ordered Ga₀.₅Al₀.₅Sb (space group P4̄m2, tetragonal) by r²SCAN -> θ_D^el 282.2 K
Ti₄CN₃ (space group Cmmm, orthorhombic) by r²SCAN -> θ_D^el 963.5 K
YCa₂SbO₆ (space group R3, rhombohedral) by PBEsol -> θ_D^el 530.5 K
Mg₂ScWO₆ (space group C2/m, monoclinic) by SevenNet-l3i5 (machine-learned potential) -> θ_D^el 545.9 K